Simulation summary

At the r2SCAN meta-GGA level, Ca6HgSI6Cl6 in R-3, rhombohedral shows a total magnetic moment per atom of 0.0 μB per atom.